1. gaseous MoO2Cl(NMe2)⁺, doublet, cation of: chloro(dimethylamido)dioxomolybdenum: ωB97X-D3(BJ) nitrogen–molybdenum–oxygen angle 106 deg, angle subtended at Mo by two O atoms 108 deg